| Crystal | Symmetry | Case | Functional | Remark | Result |
|---|---|---|---|---|---|
| amorphous SiO2 with 4.1 OH per nm² | - | reaction O-H* + RuO4 → O-RuO3(OH)* at a full inhibitor layer of butanoic acid (bound by nPrCOOH + OH* → C4H7O2* + H2O; 3.4 per nm²), 1.45 nm² cell | r²SCAN+rVV10 | not checked against measurements; an unconfirmed saddle; one patch of a glass that a learned potential made; the slab has a lower form | transition-state level, with the zero of energy at the separated reactants 1.43 eV; ΔE‡ (from the adsorbed state) 1.99 eV; ΔE_TS = E_TS(with inhibitor) − E_TS(without inhibitor), best site on each surface 0.79 eV |
| elementary step *SiHI → *SiH + *I on the Ni/Si-terminated (010) facet of NiSi in the cell setting with b < a < c | - | - | RPBE//rev-vdW-DF2 | - | energy barrier for the surface reaction from the adsorbed initial state 0.21 eV |
| amorphous InGaZnO4 with a low mass density of 4.75 g cm⁻³ | - | Ga atom (bonded to 5 O; to 4 O without the defect; 3.59 Å from the defect) at interstitial H (charge -1; as H on metal; nearest metals In at 1.9 Å, In at 1.9 Å, Ga at 3.2 Å, Ga at 3.2 Å and Zn at 3.3 Å) | LAK on r²SCAN geometries | such values missed their lab check; a learned potential made the glass; usually not the lowest form at this charge; includes a lasting rearrangement of the glass | ⁷¹Ga quadrupolar coupling constant C_Q 11.3 MHz |
| the gas-phase reaction Si(nPr)(OMe)3 + NH3 → Si(NH2)(OMe)3 + C3H8 | - | - | ωB97M-V//PBE0-D3(BJ) | not checked against measurements; the barrier from the reactants' complex may be much higher | one-step activation enthalpy at 298 K relative to the separated reactants 205.6 kJ/mol; Δ‡G (one step, 298 K, 1 bar, from separated reactants) 262 kJ/mol; Δ‡G (one step, 500 K, 1 bar, from separated reactants) 298 kJ/mol; Δ‡G (one step, 700 K, 1 bar, from separated reactants) 331 kJ/mol |
| an O vacancy near the interface of amorphous HfO2 on amorphous InGaZn4O7 | - | 6.7 Å into the amorphous InGaZn4O7 from interface 1, total charge +1, reaction: H in the O vacancy → the vacancy + H on a nearby anion | HISS + transition-state theory with a kT/h prefactor | one path at one site in one model; not checked against measurements | order of magnitude, log10(k/s⁻¹), of the forward rate with zero-point vibrational energy correction at 125 °C -2.0; order of magnitude, log10(k/s⁻¹), of the forward rate with zero-point vibrational energy correction at 400 °C 4.3 |
| HfZrO4 | Pc | vacancy of Hf next to a vacancy of O, polar orthorhombic phase, Hf and Zr in alternate (001) planes, charge -3, spin 1/2, on the O site with 2 Hf and 1 Zr at a mean 2.11 Å, about C1 symmetry, nucleus: Hf with 7 O at 2.04 to 2.24 Å, 3.4 Å from the atom with the most spin | PBEsol on HSE06 geometries | - | integrated spin magnetization in the atom's Voronoi volume 0.006 electrons |
| bridged organosilica glass (SiCOH) with 25% CH2 and 75% O bridges (simulated as Si32C16O48H32) | - | reaction Si-O + H2O → Si-OH + H-O of one molecule with one Si-O bond, for the bond with the lowest-lying transition state identified | rev-vdW-DF2 on r²SCAN+rVV10 geometries | barely checked against measurements; the glass is a bond-switching model; probably about 0.2 eV too low, to judge by coupled cluster on molecules | activation energy relative to the molecule's lowest-energy state next to the bond 1.26 eV |
| TiN(111) having a complete layer of O at the next N positions with H on one O in three, as against amorphous SiO2 with 4.1 OH/nm² | - | initial uptake of tricarbonyl(trimethylenemethane)ruthenium after the inhibitor (dimethylamino)trimethylsilane (100 Pa; a layer with a one-molecule gap in each cell wherever it stays), precursor pressure at the surface 10 Pa | transition-state theory on rev-vdW-DF2//r²SCAN+rVV10 (no better than guessing on published processes) | this method missed its lab check on sticking probabilities; first steps on ideal surfaces, not a film's selectivity; one patch of a glass that a learned potential made; the limits are for a further step that takes 1 s or no time; the reference surface relaxed to a lower form; the slab has a lower form; this approach missed its lab check on selectivity; uptake on SiO2 is rough; uptake on oxidised TiN is rough | lower bound on log10 of the oxidized TiN:SiO2 uptake-rate ratio at 250 °C 2.5; upper limit of the base-10 logarithm of the uptake rate on oxidised TiN relative to SiO2 at 250 °C 5.0 |